Simulation summary

Q: What does rev-vdW-DF2 give for substitutional Ga on the Si site 2.3 Å below the Mo/Si-terminated (110) surface of tetragonal MoSi<sub>2</sub>?
A: The height of Ga above the clean surface's top atoms is -2.25 Å, the displacement of Ga from the lattice site is 0.03 Å, the distance from Ga to the nearest Si is 2.58 Å, the distance from Ga to the nearest Mo is 2.62 Å, the Bader charge of Ga is 0.10 e and the largest displacement of a host atom is 0.10 Å.

Q: What does rev-vdW-DF2 give for a single Ga_Si defect in the first atomic layer of TiSi(210) (Si/Ti termination) (axes labelled so that b < c < a)?
A: The height of Ga above the clean surface's top atoms is 0.12 Å, the displacement of Ga from the lattice site is 0.13 Å, the distance from Ga to the nearest Si is 2.44 Å, the distance from Ga to the nearest Ti is 2.59 Å, the Bader charge of Ga is -0.83 e and the largest displacement of a host atom is 0.06 Å.